Computed values

| compound | case | method | remark | result |
|---|---|---|---|---|
| dissociation of adsorbed CN into C and N adatoms on the Al-terminated NiAl(100) surface | - | harmonic transition-state theory on rev-vdW-DF2 | this method missed its lab check on barriers | log10 k_fwd (s⁻¹) at 200 °C -4.3; log10 k_fwd (s⁻¹) at 300 °C -1.2; log10 k_fwd (s⁻¹) at 400 °C 0.9; log10 of the reverse rate constant in s⁻¹ at 300 °C, per site at unit coverages -11.4 |
| amorphous In-Ga-Zn oxide (In:Ga:Zn = 3:2:1) | O atom (bonded to 1 In and 2 Ga; to 2 In and 2 Ga without the defect; 2.35 Å from the defect) at an O vacancy (charge +2; the missing O was bonded to 1 In and 2 Ga; nearest metals Ga at 1.9 Å, Ga at 2.1 Å, In at 2.1 Å, In at 3.3 Å and Ga at 3.5 Å) | r²SCAN | such values missed their lab check; a learned potential made the glass; includes a lasting rearrangement of the glass | ¹⁷O NMR quadrupolar coupling parameter C_Q 4.80 MHz; electric field gradient asymmetry parameter 0.61 |